Si_Ga near the interface of the Si3N4-capped polar faces of GaN, depth 0.8 Å in the GaN, Ga-polar (0001) face against Si3N4, interface 1 by TASK (remark: one site in one model; shallow levels aren't counted) => sole stable charge state within the GaN band gap 1 e
amorphous gallium zinc oxide with an atomic Ga:Zn ratio of 2:1, O atom (bonded to 2 Ga and 1 Zn; 2.95 Å from the defect) at an O vacancy holding two H (charge +2; as one H on metal and a hydroxyl; the missing O was bonded to 2 Ga and 1 Zn; nearest metals Zn at 1.7 Å, Ga at 1.8 Å, Ga at 3.1 Å, Ga at 3.3 Å and Ga at 3.3 Å) by r2SCAN meta-GGA (remark: not checked against measurements; a learned potential made the glass; includes a lasting rearrangement of the glass; without the cell's charged background, about 0.2 eV higher per unit of positive charge; with the core hole its sign may differ) => initial-state chemical shift of the O 1s binding energy from its mean in the defect-free film 0.47 eV, initial-state O 1s core-level shift (CLS) from the same atom's binding energy in the pristine structure -0.11 eV
Sn on Si's site near the interface of SiO2 on Si0.75Ge0.25(001) strained to Si, 1.1 Å into the amorphous SiO2 from interface 1, at a site bonded to 4 O, Fermi level at the VBM of Si0.75Ge0.25, against grey Sn and Si by HSE06 hybrid DFT (remark: one site in one model; a hybrid's energy for a metal is a doubtful reference; not checked against measurements) => formation energy for a defect charge of 0 4.24 eV, formation energy for a defect charge of -1 6.10 eV, formation energy for a defect charge of -2 6.72 eV
CH3* → CH2* + H* on the Al-terminated NiAl(100) surface by rev-vdW-DF2 => C-H separation at the saddle point for the dissociating bond 1.59 Å, abs(ν_imag) at the TS, rigid slab 1322 cm-1, Bader charge on the adsorbate in the transition state (net) -1.45 e, ΔZPE‡ (forward) -0.17 eV
rock-salt MgO with 1 Sc on Mg sites and 1 N on O sites in a 16-formula-unit supercell, lowest-energy config. found, stress = 0, SG I4mm by DFT-LDA (remark: not checked against measurements) => calculated E_gap 4.25 eV
clean NiSi(010) (Pnma setting, b the shortest axis), surface Si atom (bonded to 4 Ni, and to Cl and Nb of the adsorbate; 0.2 Å above the adsorbate-free surface's top heavy atom) beside reacted NbCl5 (split into Cl3Nb (on Ni and Si), Cl (on Si) and Cl (on Ni and Si)), surface coverage 0.89 nm⁻² by r²SCAN+rVV10 (remark: the thin slab distorts; the surface is metastable, as it has a lower form; other products may be lower) => minimum bond distance r_min(Si–Ni) 2.38 Å, longest Si-Ni bond distance 2.74 Å, r(Si_surf–Cl_ads) 2.22 Å, r(Si_surf–Nb_ads) 2.61 Å
the reaction CoH(PF3)2* → CoH(PF3)* + PF3* on Co/Si-terminated CoSi2(110) by rev-vdW-DF2 (remark: this method puts whole depositions too far uphill) => reaction energy with each species adsorbed separately -0.86 eV
first saddle point on the reaction path for Al–N bond rupture by HF in water-solvated AlCl2(H2O)-NH2 (cluster model for AlN), 3 further explicit waters, etchant at 1 mol/L, a path on which the metal first binds the new group; at this point: Al-F forms by B3LYP-D4/C-PCM => length of the Al–N bond to the leaving group 1.969 Å, imaginary frequency magnitude 132 cm-1, length of the forming Al–F bond 2.810 Å, bond angle between the attacking and departing groups 67 deg
one Os adatom on a bare (001)-oriented surface of the tetragonal W2N polymorph with the β-Mo2N crystal structure by transition-state theory on RPBE with rev-vdW-DF2's prefactor (remark: the same calculation in r2SCAN+rVV10 missed its lab check on barriers; the adatom is metastable, as it's lower once it enters or rearranges the surface; the surface is metastable, as it has a lower form) => single-path hopping rate in the most favourable direction at 25 °C 1.8e-12 s⁻¹, single-path hopping rate in the most favourable direction at 100 °C 1.1e-07 s⁻¹, single-path hopping rate in the most favourable direction at 250 °C 0.031 s⁻¹, single-path hopping rate in the most favourable direction at 400 °C 32 s⁻¹
SiHCl3* → SiCl3* + H* step on Si-terminated TaSi2(10-12) at a N(CH3)2 precoverage of 3.9 nm⁻², A = 1.53 nm² by RPBE//rev-vdW-DF2 (remark: the barrier may be too low, as DFT didn't follow the whole path) => transition-state energy referenced to the vapour-phase reactant 2.09 eV
hydrogenated amorphous carbon with 36 atomic percent hydrogen (simulated as C96H54), reaction C=C + HCl → C(Cl)-CH of one molecule with one C=C bond, minimum from a search over such bonds by r²SCAN+rVV10 (remark: this method missed its lab check on reaction energies; the glass is a bond-switching model) => reaction energy relative to the gas-phase molecule and the pristine glass (negative = exothermic) -1.66 eV
reactant complex of the gas-phase protolysis Ir(hfac)(CO)2 + HCOOH → Ir(HCOO)(CO)2 + Hhfac, singlet; Hhfac: hexafluoroacetylacetone (enol), hfac: hexafluoroacetylacetonate by ωB97M-V//ωB97X-D3(BJ) (remark: not checked against measurements) => enthalpy change from the free reactants at 298 K 0.6 kJ/mol
monoclinic HfO2 [No. 14], tantalum-yttrium pair (Ta_Hf–Y_Hf), charge -1, spin 1/2, about C1 symmetry, nucleus: Hf with 7 O at 2.06 to 2.25 Å, 3.43 Å from the atom with the most spin by PBEsol on HSE06 geometries => Voronoi spin population of the atom 0.020 electrons
tetragonal SrTiO3, titanium vacancy (V_Ti), spin state with total moment 1 μB for defect charge -1 and 0 μB for defect charge -2, metastable form of the defect at charge -1 by DD-r²SCAN (remark: one charge is never the lowest (negative U); depends on the cell's size; may include a distortion of the host itself; such values missed their lab check) => 1D effective phonon energy ħΩ, charge -1, -1/-2 CCD 31 meV, structural relaxation energy of the q = -2 state from the atomic positions of the q = -1 state 1.73 eV, S (q = -2, from the q = -1 geometry) 42, 1D effective phonon energy ħΩ, charge -2, -1/-2 CCD 36 meV, emission linewidth at 0 K for electron capture by the -1 charge state 0.64 eV
ZB GaAs, interstitial tungsten (W_i), net magnetization 3 μB (q = +3), 2 μB (q = +2) by DD-r²SCAN (remark: such barriers missed their lab check, and real ones can be far lower) => Marcus barrier for electron capture in charge state +3 2.15 eV, classical hole capture barrier at charge +2 from the configuration coordinate diagram 0.03 eV, hole capture barrier from Marcus theory (initial charge state +2) 0.03 eV
gas-phase protolysis Pt(CH3)2Cp(OH) + H2O → Pt(CH3)Cp(OH)2 + CH4 by ωB97M-V//ωB97X-D3(BJ) (remark: this method missed its lab check on transition metals' reaction enthalpies) => enthalpy of reaction at 298 K 33.3 kJ/mol, ΔGr at 1 bar and 100 °C 40.8 kJ/mol, ΔGr at 1 bar and 200 °C 42.6 kJ/mol, ΔGr at 1 bar and 300 °C 44.5 kJ/mol, ΔGr at 1 bar and 400 °C 46.5 kJ/mol